According to r²SCAN, Sc11Rh4In9 (No. 65) has a nearest neighbours (Sc–Rh) of 2.62 Å, a nearest neighbours (Rh–In) of 2.90 Å and a nearest neighbours (Sc–In) of 3.01 Å.
At the r2SCAN+rVV10 level, GeS (No. 38) shows a colour CIELAB (L*) of 71, a colour CIELAB (a*) of 1, a colour CIELAB (b*) of -3 and a colour CIELAB (C*) of 3.
At the r²SCAN level, ZnBeSe2 (No. 122) shows an electron density of states mass of 0.44 m_e, an effective density of conduction states at 300 K of 7.4e+18 per cm³, a distance to the next conduction band of 0.00 eV, a hole mass of 0.65 m_e, a hole density of states mass of 1.4 m_e and an effective density of valence states at 300 K of 4e+19 per cm³.
According to GW (G0W0@r2SCAN), KBiO2 (No. 15) has a calculated least direct gap of 3.44 eV, a quasiparticle weight at valence top of 0.77, a quasiparticle weight at conduction bottom of 0.82, a calculated band gap with spin-orbit coupling of 3.38 eV and a calculated least direct gap with spin-orbit coupling of 3.38 eV.
According to r²SCAN, B19 TiAu martensite has a states at Fermi level with spin-orbit coupling of 0.69 per eV per atom.
At the r²SCAN level, CaFe4Al8 (No. 139) shows a states at the Fermi level of 0.45 per eV per atom.
At the r2SCAN+rVV10 level, C23H15BrO (No. 4) shows a quadrupole coupling size (Br) of 544 MHz and a highest NQR line (Br) of 273 MHz.
At the r²SCAN level, PrPd3S4 (Pm-3n) shows a unscreened plasma energy of free electrons of 2.45 eV, a lowest plasmon of 18.76 eV, a sunlight absorbed by an opaque piece of 62 %, a daylight through a 10 nm film of 37 % and a mean interband ε2 from 800 to 2500 nm of 7.4.
According to r²SCAN, TaMnCoGa (No. 216) has a gap slope with pressure of 2.8 meV/GPa, a calculated gap slope with log volume of -0.66 eV, a calculated least direct gap slope with log volume of -0.02 eV and a hydrostatic bulk modulus of 233 GPa.
According to r²SCAN, Zr3Rh2CuAl3 (No. 189) has a field gradient Vzz (Zr) of 5.72 ×10²¹ V/m², a field gradient's asymmetry (Zr) of 0.09, a quadrupole coupling size (Zr) of 24.4 MHz, a highest NQR line (Zr) of 7.29 MHz, a field gradient Vzz (Rh) of 17.6 ×10²¹ V/m² and a field gradient's asymmetry (Rh) of 0.00.
At the r²SCAN level, U2Mn2C3 (No. 12) shows a calculated band gap with spin-orbit coupling of 0.00 eV.
According to r²SCAN, Pt6B (No. 15) has a mean Bader charge (Pt) of -0.10 e and a mean Bader charge (B) of 0.63 e.
At the r2SCAN+rVV10 level, Rb2CePu2S6 (No. 12) shows a net moment of 0.91 μB/atom.
At the r²SCAN level, Ni3Rh2Ga8 (No. 65) shows a width of hyperbolic range of 0.00 eV and a mean interband ε2 from 800 to 2500 nm of 43.
At the HSE06 level, CaRh2GeSi (I4mm) shows a calculated band gap of 0.00 eV.
At the r²SCAN level, Ag5InSn2 (No. 139) shows a colour CIELAB (L*) of 88, a colour CIELAB (a*) of 2, a colour CIELAB (b*) of -3 and a colour CIELAB (C*) of 4.
According to r²SCAN, ZrVGa2 (No. 62) has a states at the Fermi level of 0.55 per eV per atom.
According to r²SCAN, Sr2Cu3AgSb4 (P-4m2) has a permittivity at 633 nm (ε1) of 11 and a permittivity at 633 nm (ε2) of 6.0.
At the r²SCAN level, MgRuCuGa (No. 47) shows an absorption of a small sphere in water (400 to 700 nm) of 18 μm²/μm³ and an absorption of a small sphere in water (700 to 1350 nm) of 6.7 μm²/μm³.
At the r2SCAN+rVV10 level, BeGeBr4 (No. 63) shows a calculated least direct gap of 3.44 eV.
According to r²SCAN, Ca2Mn7P4 (Pmn21) has an energy of formation of -0.67 eV/atom.
According to r²SCAN, Sc2NiPdC (No. 123) has a mean Bader basin volume (Sc) of 10.6 Å³, a mean Bader basin volume (Ni) of 14.7 Å³, a mean Bader basin volume (Pd) of 26.4 Å³ and a mean Bader basin volume (C) of 12.5 Å³.
At the r²SCAN level, AgSn2GeSe4 (No. 10) shows a volume of 23.9 Å³/atom.
According to r²SCAN, Ti3Nb2In3 (No. 71) has a resistivity times mean free path along worst axis of 40.6 ×10⁻¹⁶ Ω m².